formula	space group	case	method	remark	result
4H-SiC	P63mc	Sc on Si's site next to a vacancy of C, 4H polytype, charge 0, spin 1/2, on the hexagonal site of C and the quasi-cubic site of Si, about Cs symmetry, nucleus: Si with 4 C at 1.88 to 1.89 Å, 6.28 Å from the atom with the most spin, mean of 2 alike	r2SCAN on HSE06 geometries	-	net spin on the atom (in its Voronoi cell) 0.010 electrons
zinc-blende SiGe	-	Co_Si, an ordered alloy, charge -2, spin 3/2, about Td symmetry, nucleus: Co with 4 Ge at 2.36 Å, part of the defect and with the most spin	r2SCAN on HSE06 geometries	-	net spin on the atom (in its Voronoi cell) 2.182 electrons
wurtzite gallium(III) nitride	-	F_N-F_N complex, charge +1, spin 1/2, about C1 symmetry, nucleus: Ga with 3 N at 1.97 to 1.99 Å and 1 Ga at 2.51 Å, 3.13 Å from the atom with the most spin	DD-PBE0 on HSE06 geometries	this charge is never the stable one	net spin on the atom (in its Voronoi cell) 0.052 electrons
monoclinic hafnium dioxide	-	Rhᵢ, charge 0, spin 1/2, about C1 symmetry, nucleus: Hf with 7 O at 2.04 to 2.35 Å, 2.9 Å from the atom with the most spin	PBEsol on HSE06 geometries	this charge is never the stable one	net spin on the atom (in its Voronoi cell) -0.005 electrons
antiferrodistortive strontium titanium oxide	-	vanadium substitutional on Ti, charge -1, spin 1, about C1 symmetry, nucleus: Ti with 6 O at 1.84 to 2.04 Å, 3.85 Å from the atom with the most spin	DFT-HSE06	some of the distortion may be the host's own	net spin on the atom (in its Voronoi cell) 0.025 electrons; net d spin on the atom (in its PAW sphere) 0.025 electrons
cubic diamond (carbon)	-	Cd_C, charge 0, spin 1, about C3v symmetry, nucleus: C with 4 C at 1.52 to 1.55 Å, 2.29 Å from the atom with the most spin, mean of 6 alike	r2SCAN on HSE06 geometries	-	net spin on the atom (in its Voronoi cell) 0.036 electrons
hafnium zirconate (HfZrO₄)	Pc, #7	Hᵢ-Y_Hf complex, polar orthorhombic phase, Hf and Zr in alternate (001) planes, charge -1, spin 1/2, about C1 symmetry, nucleus: Zr with 7 O at 2.03 to 2.30 Å, 3.55 Å from the atom with the most spin	DD-PBE0 on HSE06 geometries	this charge is never the stable one	net spin on the atom (in its Voronoi cell) 0.009 electrons
zinc-blende gallium(III) arsenide	F-43m, #216	O_As-B_Ga complex, charge 0, spin 1/2, about C3v symmetry, nucleus: Ga with 4 As at 2.44 to 2.49 Å, 3.9 Å from the atom with the most spin, mean of 6 alike	DFT-HSE06	this charge is never the stable one	net spin on the atom (in its Voronoi cell) 0.007 electrons; net s spin on the atom (in its PAW sphere) 0.003 electrons; net p spin on the atom (in its PAW sphere) 0.003 electrons
hexagonal La2O3	P-3m1	Zr on La's site next to interstitial O, charge 0, spin 1/2, about Cs symmetry, nucleus: La with 8 O at 2.38 to 2.98 Å, 2.98 Å from the atom with the most spin, mean of 2 alike	DD-PBE0 on HSE06 geometries	this charge is never the stable one	net spin on the atom (in its Voronoi cell) -0.008 electrons
w-aluminium nitride	-	Sc_Al-Hf_Al complex, charge 0, spin 1/2, about C1 symmetry, nucleus: Hf with 4 N at 2.02 to 2.09 Å, part of the defect, 3.02 Å from the atom with the most spin	r2SCAN on HSE06 geometries	-	net spin on the atom (in its Voronoi cell) 0.268 electrons
diamond cubic Si	Fd-3m	N on Si's site next to S on Si's site, charge 0, spin 1/2, about C3v symmetry, nucleus: Si with 4 Si at 2.36 to 2.37 Å, 5.92 Å from the atom with the most spin, mean of 6 alike	r2SCAN on HSE06 geometries	the cell is far too small for this state; sensitive to the k-mesh	net spin on the atom (in its Voronoi cell) 0.008 electrons
zinc-blende gallium(III) phosphide	F-43m, #216	Nb_Ga, charge +1, spin 1/2, about D2d symmetry, nucleus: P with 3 Ga at 2.39 to 2.41 Å and 1 Nb at 2.42 Å, 2.42 Å from the atom with the most spin, mean of 4 alike	DFT-HSE06	-	net spin on the atom (in its Voronoi cell) 0.005 electrons; net s spin on the atom (in its PAW sphere) -0.003 electrons; net p spin on the atom (in its PAW sphere) -0.019 electrons; net d spin on the atom (in its PAW sphere) 0.008 electrons